Formula  Space group  Functional  Incompressibility [GPa]
MoLaO3  No. 63  r²SCAN+U  173
SnGeTe2  R3m  r²SCAN+rVV10  35
Re2MgSr2NaO9  No. 123  DFT (r2SCAN)  150
Sc2AgLiS4  No. 74  r²SCAN+rVV10  74